DFT (PBE) predicts that Ga2Al3As5 (space group R3m) has an a-axis length of 4.059 Å, a cell length c of 49.67 Å, a theoretical density of 4.182 g/cm3, an average distance from each atom to its closest neighbor of 2.483 Å, a minimum first-shell distance around Al of 2.481 Å and a longest Al–X distance (X = first-shell neighbor) of 2.485 Å.
PET-OMat-S (machine-learned potential) gives Fe2Ru3Ni3 (space group Pmmm) (-1.2% uniaxial strain along [010]) an atomic volume of 12 Å³ per atom.